First-principles data

compound, symmetry, method, result
tetragonal Au2 Bi2 Cs1, I4/mmm, GGA-PBE, density 9.65 g/cm³; energy above competing phases 25 meV/atom; cohesive energy 2.55 eV/atom; states at Fermi level 0.44 per eV per atom
Au2BrCl, Pmma, a fit to the RPA's screening (on r²SCAN's bands), inverse range of the screening 1.25 Å⁻¹